Calculated properties

Na₅GaGe₂ (space group #72) was studied in r²SCAN, where its mass density equals 3.09 g/cm^3, its E_hull (compound itself excluded from the hull) equals 99 meV per atom, its cohesion energy equals 2.10 eV atom⁻¹ and its total DOS at the Fermi energy equals 0.12 per eV per atom.
Th₃SiBi₂ (space group #70) (gap: HSE06, wavelength: 193, period: 100, width: 30, height: 150) was studied in r2SCAN, with independent particles, where its Re(ñ) of the film at 193 nm equals 1.09 and its film extinction coefficient at 193 nm equals 2.60.